First-principles data

We ran HSE06 on r²SCAN geometries on an O atom (neighbours Zn at 1.97 Å (which has 4 O), Zn at 1.98 Å (4 O), In at 2.16 Å (6 O), In at 2.18 Å (5 O); 3.59 Å from the defect) at an O vacancy (charge +1; the missing O was bonded to 2 In and 1 Zn; nearest metals In at 2.0 Å, In at 2.0 Å, Zn at 2.2 Å, Zn at 3.1 Å and Ga at 3.1 Å) in low-density a-InGaZnO4 model with ρ = 5.24 g·cm⁻³ (remark: a learned potential made the glass; this form is never the stable one in HSE06) and found that its net s spin on the atom (in its PAW sphere) is 0.006 electrons and its net p spin on the atom (in its PAW sphere) is 0.039 electrons.

When the gas-phase reaction MoOF4 + SiH(OSiH3)3 → Mo(Si(OSiH3)3)(OH)F4 (second reactant: a molecular model of a hydride; surface modeled: silica) is calculated with transition-state theory with Eckart tunneling on ωB97M-V//ωB97X-D3(BJ) (remark: not checked against measurements), the log10 of the rate constant in cm³ molecule⁻¹ s⁻¹ (100 °C, high-pressure limit) is -45.0, the log10 of the rate constant in cm³ molecule⁻¹ s⁻¹ (200 °C, high-pressure limit) is -38.8, the log10 of the rate constant in cm³ molecule⁻¹ s⁻¹ (300 °C, high-pressure limit) is -34.6 and the log10 of the rate constant in cm³ molecule⁻¹ s⁻¹ (400 °C, high-pressure limit) is -31.6.

We ran DD-PBE0 on HSE06 geometries on the As_Si-Mg_Si complex in α-quartz SiO2 in P3221 (charge 0, spin 1/2, about C1 symmetry, nucleus: Mg with 4 O at 1.81 to 1.92 Å, part of the defect, 1.9 Å from the atom with the most spin) (remark: HSE06, which gave the structure, may spread the hole too far) and found that its quadrupole coupling eQVzz/h of ²⁵Mg is -18.6 MHz and its net spin on the atom (in its Voronoi cell) is -0.010 electrons.

We ran DFT (PBEsol) on wurtzite AlN with 4.17% Yb on the cation sublattice (stress-free, Al46Yb2N48 SQS supercell, one configuration) and found that its static permittivity perpendicular to c (at fixed strain) is 8.50 and its static permittivity along c (at fixed strain) is 10.16.

We ran LC-ωPBE-D3(BJ)/SMD//B3LYP-D4 on the Si(NHSiH3)2(OH)-NHSiH3 + HCl reaction in water (Si–N bond breaking, silicon nitride cluster model) (with 3 extra water molecules treated explicitly, 1 mol L⁻¹ preassembled etchant, via an associative pathway) (remark: this method missed its lab check; ωB97M-V's Si-N barriers are far below those from measured etch rates) and found that its Gibbs energy barrier at 25 °C (largest rise from the reactants or any minimum reached first) is 47.1 kJ/mol and its log10 of the Eyring rate per bond in s⁻¹ (25 °C, 1 mol/L of preassociated etchant) is 4.5.

When Ge_Al in α-AlF3 in R-3c is calculated with r²SCAN with HSE06 band edges (remark: the host's gap may be too narrow; this method missed its lab check), the transition level above valence band (+1/-1) is 6.56 eV and the transition level below conduction band (+1/-1) is 3.96 eV.

We ran unimolecular rate theory on ωB97M-V//PBE0-D3(BJ) on gaseous O3 (10 Pa in N2 carrier gas at 100 Pa) (remark: this method missed its lab check on main-group rates; unsure, as CCSD(T) disagrees; spin-contaminated) and found that its log10 of an upper bound on the total one-step unimolecular decomposition rate in s⁻¹ (100 °C) is -1.4, its log10 of an upper bound on the total one-step unimolecular decomposition rate in s⁻¹ (200 °C) is 0.5, its log10 of an upper bound on the total one-step unimolecular decomposition rate in s⁻¹ (300 °C) is 1.8, its log10 of an upper bound on the total one-step unimolecular decomposition rate in s⁻¹ (400 °C) is 2.7 and its temperature at which an upper bound on the total one-step unimolecular decomposition rate reaches 0.01 s⁻¹ is 80 °C.

When CH3CCHC on Co/Si-terminated CoSi2(110) is calculated with rev-vdW-DF2, the shortest bond from adsorbate C to surface Si is 1.86 Å, the shortest bond from adsorbate C to surface Co is 1.90 Å, the longest C-C bond length within the adsorbate is 1.52 Å and the C-H bond length within the adsorbate is 1.10 Å.

We ran B3LYP-D4/C-PCM on the first intermediate in the aqueous cleavage of the Si-O bond of Si(CH2Cl)(OH)2-OSiH3 (a cluster model of a low-k film or a silane's monolayer) by water (3 further explicit waters, in pure water, associative path; at this point: adduct) and found that its Si-O distance (bond to the leaving group) is 1.770 Å.

When Si on Hf's site in HfSiO4 in I41/amd (charge +1, spin 1/2, about C1 symmetry, nucleus: Si with 5 O at 1.74 to 1.87 Å and 1 Si at 2.54 Å, part of the defect, 3.05 Å from the atom with the most spin) is calculated with PBEsol on HSE06 geometries (remark: a lower, rearranged state exists; the isotropic part lacks core polarization), the isotropic ²⁹Si hyperfine coupling a is 1.32 MHz and the axial ²⁹Si hyperfine coupling b (A∥ = a + 2b) is -0.25 MHz.

When LiRhAl2 in Fm-3m is calculated with TASK (remark: not checked against measurements), the product ρλ of resistivity and mean free path (constant mean free path) is 8.38 ×10⁻¹⁶ Ω m².

We ran DD-PBE0 on r²SCAN+rVV10 geometries on the 8-formula-unit BaTiO3 perovskite supercell with 7 Ca substituted for Ba (one quasi-random cell, stress-free, space group Pm) (remark: not checked against measurements) and found that its calculated band gap is 4.01 eV.

We ran HSE06 hybrid DFT on the As_Si-F_i complex in diamond cubic Si (charge +1, spin 1/2, about Cs symmetry, nucleus: As with 4 Si at 2.39 to 2.42 Å, part of the defect, 2.4 Å from the atom with the most spin) (remark: this charge is never the stable one; probably depends on the cell's size; the isotropic part lacks core polarization; in a test radical the isotropic part was over 25% off the all-electron value) and found that its isotropic ⁷⁵As hyperfine coupling a is 483 MHz and its axial ⁷⁵As hyperfine coupling b (A∥ = a + 2b) is 8.15 MHz.

When Au on Hf's site in monoclinic HfO2 in P21/c is calculated with r²SCAN with HSE06 band edges (remark: spin-orbit coupling matters here, and is left out; less sure for a partly filled d or f shell; a charge may not be stable; the host's gap may be too narrow), the transition level above valence band (-1/-2) is 3.27 eV, the transition level below conduction band (-1/-2) is 2.41 eV, the transition level above valence band (-2/-3) is 3.49 eV and the transition level below conduction band (-2/-3) is 2.19 eV.

When CaCo2Si2 in I4/mmm ((110) single crystal, in-plane transport perpendicular to [1-10], fully diffuse surface scattering (p = 0)) is calculated with r²SCAN + a Boltzmann size-effect model (remark: not checked against measurements; its bulk resistivity comes from a calculation that missed its lab check), the square-wire resistivity at 295 K (5 nm wide) is 28.7 μΩ cm, the square-wire resistivity at 295 K (10 nm wide) is 18.6 μΩ cm and the square-wire resistivity at 295 K (20 nm wide) is 13.3 μΩ cm.

When the wet-etch step in which aqueous F⁻ breaks the Si-N bond of the SiCN cluster model Si(CH2SiH3)(OH)2-NHSiH3 (3 additional explicit H₂O, etchant at 1 mol L⁻¹, associative reaction path) is calculated with LC-ωPBE-D3(BJ)/SMD//B3LYP-D4 (remark: this method missed its lab check), the Gibbs energy of the reactant complex relative to the separated reactants (25 °C) is 26.2 kJ/mol, the Gibbs energy of the first transition state relative to the separated reactants (Si-F forms, 25 °C) is 57.5 kJ/mol, the Gibbs energy of the first intermediate relative to the separated reactants (adduct, 25 °C) is 50.4 kJ/mol, the Gibbs energy of the second transition state relative to the separated reactants (H transfer, 25 °C) is 85.6 kJ/mol, the Gibbs energy of the second intermediate relative to the separated reactants (adduct, 25 °C) is 73.5 kJ/mol and the Gibbs energy of the product complex relative to the separated reactants (25 °C) is 17.2 kJ/mol.